Within r2SCAN meta-GGA, CdHgZn2S4 [I-42m] (-2% uniaxial strain along [001]) is found to have a calculated direct band gap of 1.449 eV.
CaAt2 [P-3m1] (+3% biaxial strain in the (0001) plane, other dimensions held) was studied in r²SCAN+D3(BJ), where its calculated direct band gap equals 3.459 eV.